{"compound": "VFe14Ge", "space_group": "Cmmm", "method": "r2SCAN meta-GGA", "ΔEf [eV per atom]": -0.05}
{"compound": "Ba2Cu2Al3", "space_group": "C2/m", "method": "r2SCAN meta-GGA", "N(EF) [per eV per atom]": 0.44}
{"compound": "LaCoRhAs2", "space_group": "P4/nmm", "method": "r2SCAN meta-GGA", "wavelength of the dip in R(λ) [nm]": 510, "reflectivity at the dip [%]": 41}
{"compound": "Ag3Ga7", "space_group": "C2/m", "method": "r2SCAN meta-GGA", "optical reflectivity R at 450 nm [%]": 83, "optical reflectivity R at 550 nm [%]": 84, "optical reflectivity R at 633 nm [%]": 83, "optical reflectivity R at 650 nm [%]": 83}